DFT results

Within r2SCAN with HSE06 band edges, the YC2/SiGe(110) interface (remark: this method failed its lab check) is found to have a φBn of 0.70 eV and a φBp of 0.33 eV.
the NbRh3/AlN(000-1) interface was studied in r2SCAN with HSE06 band edges (remark: this method failed its lab check), where its φBn equals 2.43 eV and its φBp equals 3.18 eV.